When the thermal ALD cycle Rh(CH2CHCH2)(CO)2 → purge → Al(CH3)3 → purge for RhAl on the Al/Rh-terminated (110) surface of RhAl (doses: 10 Pa for 2 s then 100 Pa for 10 s, with 5 s purges) is calculated with a mean-field microkinetic model on rev-vdW-DF2 (worse than guessing on published processes) (remark: this model missed its lab check; the model has no sink for the precursor's carbon, so any that stays limits growth; no growth of RhAl, with solid C favoured; that may be false, as this functional puts deposition too far uphill; the co-reactant alone keeps depositing its own metal), the net growth per cycle (GPC) of Al at 300 °C is 0.00 atoms/nm² and the net growth per cycle (GPC) of Rh at 300 °C is 0.00 atoms/nm².